First-principles data

CB electrons in HgBeS$_{2}$ (#33) was studied in r2SCAN + spin-orbit coupling, where its Seebeck coefficient S at T = 600 K and doping concentration 1e+18 cm⁻³ equals -415 μV K⁻¹, its Seebeck coefficient S at T = 600 K and doping concentration 1e+19 cm⁻³ equals -225 μV K⁻¹ and its Seebeck coefficient S at T = 600 K and doping concentration 1e+20 cm⁻³ equals -80 μV K⁻¹.